DFT results

crystal, symmetry, case, method, remark, result, measured
CaF2, Fm-3m, "P on F's site, with the pure elements as reservoirs", HSE06, not checked against measurements, defect formation energy with EF halfway between the VBM and CBM 10.07 eV; preferred defect charge q with the electron chemical potential at mid-gap 1 e; energy of formation for net charge +4 with the electron chemical potential at the VBM -7.22 eV; energy of formation for net charge +2 with the electron chemical potential at the VBM 0.71 eV; energy of formation for net charge +1 with the electron chemical potential at the VBM 5.35 eV; energy of formation for net charge 0 with the electron chemical potential at the VBM 10.61 eV, -
I substituting for Se in free-standing monolayer 2H-WSe₂, -, -, rev-vdW-DF2, "a lower bound, as the guest's own compounds aren't counted; not checked against measurements", "E_f(q = 0), W-rich, μ_I = μ(solid I) 1.62 eV; E_f(q = 0), Se-rich, μ_I = μ(solid I) 2.36 eV", -
amorphous indium gallium zinc oxide with an atomic ratio of In:Ga:Zn = 3:1:2, -, "Zn atom (neighbours O at 1.92, 1.98, 2.01 and 2.03 Å; nearest metal Ga at 3.00 Å; 2.03 Å from the defect) at an O vacancy (charge +2; the missing O was bonded to 2 In and 1 Zn; nearest metals Zn at 2.0 Å, In at 2.3 Å, In at 2.6 Å, Ga at 3.2 Å and Zn at 3.3 Å)", LAK on r²SCAN geometries, "such values missed their lab check; a learned potential made the glass; the sign means little, as η is near 1", C_Q(⁶⁷Zn) -19.1 MHz; ηQ 0.97, -
isolated neutral Mg–W atom pair, -, "lowest electronic state found, positive when W carries the partial positive charge", scalar-relativistic r²SCAN, -, dipole at 1.2 Å internuclear separation -0.14 D; dipole at 1.3 Å internuclear separation -0.08 D; dipole at 1.4 Å internuclear separation -0.03 D; dipole at 1.5 Å internuclear separation -0.07 D; dipole at 1.6 Å internuclear separation -0.21 D; dipole at 1.8 Å internuclear separation 0.23 D, -
aluminium, Fm3̄m, "Al-site Ta impurity at the edge dislocation (b = 1/2⟨110⟩), b = 1/2⟨110⟩, ξ ∥ ⟨112⟩, (111) glide plane, defect repeated periodically every 9.8 Å along the line", r²SCAN on PBEsol geometries, "this method missed its lab check; only the best place tried, as it's hardly bound or is repelled", binding energy to the dislocation (positive = attractive) -0.03 eV, -
*NH₂ → *NH + *H over Ir(211), -, -, rev-vdW-DF2, not checked against measurements, energy of reaction with all species adsorbed separately 0.11 eV, -
HF₂⁻-induced splitting of Si(OSiH₃)₂Cl-OSiH₃ (SiO₂ model cluster) at its Si–O bond under aqueous conditions, -, "3 additional explicit water molecules, 1 M etchant, associative mechanism", ωB97M-V/C-PCM//B3LYP-D4, this method missed its lab check, Gibbs free energy barrier at 25 °C (largest rise from the reactants or any preceding minimum) 58.6 kJ mol⁻¹; log10(k_Eyring/s⁻¹) per bond at 25 °C with 1 mol/L etchant 2.5, -
S at the coincidence interface of Mo(110) with Ti-terminated TiN(111), -, "one solute atom per 0.98 nm², matched at 14:13 surface cells, rotated by 0.8°, TiN strained by 0.2% and -2.7%", PBEsol, "the same calculation in r2SCAN missed its lab check; an idealized interface, with no sites tried inside the TiN", "solute-induced change in the work of separation per solute atom in the Rice-Wang model, solute on the TiN side after fracture (negative = embrittling) -3.30 eV", -
gaseous CoCl2(NH3), -, name: amminedichlorocobalt, binary-encounter-Bethe (BEB) theory on Hartree-Fock orbitals with an ωB97M-V threshold, not checked against measurements; Hartree-Fock's electronic state may differ from DFT's, peak electron-impact total ionization cross section (TICS) 12.2 Å²; position of the maximum in the electron ionisation cross-section 76 eV, -
CH₄ on a hydroxylated hexagonal La₂O₃(0001) slab with 10.0 surface OH per nm², -, "not dissociated, surface concentration 0.83E14 cm-2", ωB97M-V//r²SCAN+rVV10, "not checked against measurements; one of several forms of this termination; the surface is metastable, as it has a lower form", E_ads (negative for stable adsorption) -0.23 eV, -
regular Hf-O bond near the a-HfO₂/a-In₂O₃ interface, -, "2.0 Å into the amorphous HfO2 from interface 1, total charge 0, reaction: Hf-O + H2 → Hf-H + H-O", r2SCAN, one path at one site in one model; may include a change elsewhere in the stack; not checked against measurements, "Ea,fwd 0.83 eV; barrier height for the reverse reaction 0.51 eV; EFS − EIS 0.32 eV", -
Au single atom on defective free-standing 1H-WS₂ monolayer with a seven-atom vacancy (1 W + its 6 S neighbours), -, -, r²SCAN+rVV10, "not checked against measurements; the empty opening is metastable; the atom falls into the opening, which then holds it; leaving the opening costs more", penetration barrier through the sheet from the landing site 0.00 eV, -
beta-Ga2O3, C2/m, "Mg on Ga's site, in its lowest form at each charge", HSEsol, not checked against measurements, (0/−) CTL above the VBM 0.71 eV; pressure derivative of the (0/-1) level position above the valence-band maximum -5 meV/GPa; pressure coefficient of EC − ε(0/-1) 49 meV/GPa, "Ga2O3 (β, C2/m): defect level above the valence band = 1.05 eV (for Mg, acceptor, peak specific to Mg doping, approximate, PICTS)"
4H-SiC, P63mc, "Cl migration by the interstitial mechanism, path: the lowest for long-range travel within one plane, charge +1", HSE06, not checked against measurements, "lowest eigenvalue of the saddle-point elastic dipole tensor relative to the orientation-averaged ground state (positive for lattice expansion) -20.8 eV; middle principal value of the elastic dipole difference between the transition state and the orientational average of the ground state, positive for expansion 4.1 eV; largest principal value of the saddle-point elastic dipole tensor relative to the orientationally averaged ground-state dipole tensor (positive for lattice expansion) 25.6 eV", -
amorphous HfO₂ with no terminating surface groups, -, "reaction MoO2Cl2 → MoO2Cl* + Cl*, 1.19 nm² slab cell, gas phase at 10 Pa", transition-state theory on r²SCAN+rVV10, "this method missed its lab check on sticking probabilities; no saddle was found; one patch of a glass that a learned potential made; the path is probably at a poor site; the product can fall back, so it assumes a further step that takes 1 s", "lg(r_net / s⁻¹) per site, competing pathways excluded, T = 150 °C -1.9; lg(r_net / s⁻¹) per site, competing pathways excluded, T = 250 °C -1.4; lg(r_net / s⁻¹) per site, competing pathways excluded, T = 350 °C -1.1; lg(r_net / s⁻¹) per site, competing pathways excluded, T = 450 °C -0.8", -
"ZrCp(NMe2)3 adsorbed on Ru(0001), with a quarter layer of O in hcp hollows (2×2)", -, "not dissociated, surface concentration 0.99E14 cm-2", rev-vdW-DF2, -, d_min(Zr_ads-O_surf) 2.21 Å, -
wurtzite AlN containing 41.7 at.% scandium relative to total cations, -, "(0001) epitaxial film, -3% biaxial strain, alloy modeled by one Al₂₈Sc₂₀N₄₈ SQS, polarization reversal of 48 formula units along the lowest path found without constraints", HSE06 on r²SCAN+rVV10 geometries, -, calculated band gap (at the transition state) 4.39 eV, -
4-layer stack of H-MoTe2 in AbA BaB AcA CaC stacking, -, "site order: bottom to top, uppercase = anion", optB86b-vdW, not checked against measurements, average electrostatic potential at the atoms of layer 2 relative to those of layer 1 (layers numbered from the bottom) 7.2 mV; average electrostatic potential at the atoms of layer 3 relative to those of layer 2 (layers numbered from the bottom) -53.0 mV; average electrostatic potential at the atoms of layer 4 relative to those of layer 3 (layers numbered from the bottom) -10.6 mV, -
clean C54-TiSi₂(001) surface, -, "reaction Mo(NMe2)4 → Mo(NMe2)3* + NMe2* (Mo(NMe2)4 = tetrakis(dimethylamido)molybdenum), in-plane cell area 1.57 nm²", r²SCAN+rVV10, not checked against measurements; a structure isn't fully relaxed; other bonds change too; the slab has a lower form, reaction energy to the adsorbed products relative to the separated reactants (annealed surface) -4.07 eV, -
"substitution step from [MoO₃(C₂H₄NO₂)(H₂O)]⁻ to [MoO₃(C₂H₄NO₂)(C₂H₅NO₂)]⁻ in water (C₂H₅NO₂ consumed, H₂O released)", -, "ligand, in any protonation state: glycinate", ωB97M-V/SMD//B3LYP-D4 with no outer waters, "not checked against measurements, and ωB97M-V/SMD's mean absolute error on binding constants is 8.1 log units", decadic logarithm of Keq at 25 °C 1.1; standard Gibbs energy of reaction (ΔrG°) at 25 °C -6.4 kJ mol⁻¹, -
gaseous IrO2(OH)2⁺, -, "singlet, cation of: dihydroxodioxoiridium", ωB97X-D3(BJ), -, E_ZPE 0.991 eV; lowest harmonic frequency 228 cm^-1; largest harmonic wavenumber 3720 cm^-1, -
wurtzite ZnO with Ca on 8.33% of the cation sites, -, "(0001) film at +2% biaxial strain, one quasi-random Zn44Ca4O48 cell", r²SCAN+rVV10, not checked against measurements, stiffened longitudinal acoustic velocity along c 5.93 km s⁻¹, -
a-InGaZnO₄, -, "O atom (bonded to 1 In, 2 Ga and 1 Zn at 1.92 to 2.08 Å), non-defective cell, melt-quench realization 6", r²SCAN with semicore states, such values missed their lab check; a learned potential made the glass, NQCC C_Q for ¹⁷O 1.11 MHz, -
gas-phase dissociative ionization e⁻ + Sn(OMe)2 → Sn(OMe) + OCH3⁺ (rearranged) + 2 e⁻, -, -, ωB97M-V//ωB97X-D3(BJ), not checked against measurements, thermochemical threshold at 0 K 10.65 eV, -